Tl₆SiGeF₁₄ in Cmmm (at 3 gigapascals) was studied in LAK, where its effective mass of electrons equals 0.49 m_e.
Mg₂Zn₂S₃Se in P3m1 ((101̄0) plane strained biaxially by +1.6%) was studied in r²SCAN, where its effective mass of electrons equals 0.22 m_e.
Within PBE, cubic SrZrO₃ in Pm3̄m is found to have an effective mass of electrons of 0.51 m_e.
Sr2HfPbO6 in C2/m was studied in optB88-vdW, where its effective mass of electrons equals 0.37 m_e.
Within PBE+D3(BJ), ordered WSe₁.₂₅Te₀.₇₅ in P3m1 is found to have an effective mass of electrons of 0.48 m_e.
Within PBE, AlGaAsP in Pmm2 ((010) plane strained biaxially by +1.2%) is found to have an effective mass of electrons of 0.10 m_e.
Within optB88-vdW, TiSi₂O₆ in C222 ((100) plane strained biaxially by -1.5%) (remark: doubtful: the cell isn't fully relaxed) is found to have an effective mass of electrons of 2.88 m_e.
Within PBEsol, ordered Hf₀.₂₅Zr₀.₇₅O₂ in Amm2 ((001) plane strained biaxially by -3%) is found to have an effective mass of electrons of 0.88 m_e.